A surface O atom (bonded to Si, and to Hf of the adsorbate; 0.4 Å below the adsorbate-free surface's top heavy atom) beside the adsorbed product of the step O-HfCl3* + MeNH2 → O-HfCl2(NHMe)* + HCl (earlier: HfCl4 binds at O-H and loses Cl as HCl) on SiO<sub>2</sub>(101) (α-cristobalite, single SiOH: 4.9 nm⁻²) (areal coverage of 0.61 per square nanometer) was studied in PBEsol ΔSCF on r2SCAN+rVV10 geometries (remark: its lab check passed, but had no case like this; the product may have lower forms), where its oxygen 1s ionisation energy referred to the adsorbate-free surface's vacuum level after calibration against a single measured line equals 537.12 eV and its O 1s CLS relative to the substrate component equals -0.82 eV.